| Crystal | Functional | Relaxation energy (1st e⁻) [eV] | E$_{opt}$ of the first trapped electron [eV] |
|---|---|---|---|
| HfO$_2$ at Δμ(O) = −4.1 eV with an atom missing from a fourfold-coordinated site adjacent to lanthanum | VASP (PBEsol, Makov-Payne) | 0.984 | 2.49 |